Simulation summary

When the recoil ejection of O from the surface of fluorinated bixbyite In$_2$O$_3$(111) (3.4 bridging F nm⁻²) (8.18 eV primary knock-on atom O, 1.83 Å deeper than the outermost atom, 4 O–In bonds to the slab, directed along the normal toward vacuum, 1.78 nm² cell, 0 K, one simulation) is calculated with r2SCAN molecular dynamics, the force on O at 5.48 fs (positive back toward the surface) is 1.53 eV/Å, the force on O at 11.25 fs (positive back toward the surface) is 3.08 eV/Å, the force on O at 16.58 fs (positive back toward the surface) is 4.08 eV/Å, the force on O at 24.33 fs (positive back toward the surface) is 3.61 eV/Å, the force on O at 34.35 fs (positive back toward the surface) is 1.47 eV/Å and the force on O at 46.35 fs (positive back toward the surface) is 0.99 eV/Å.